DFT results

Ga$_{3}$As$_{2}$PO$_{12}$ (space group C2, no. 5)
functional: DFT-PBEsol
average electron effective mass: 0.49 m_e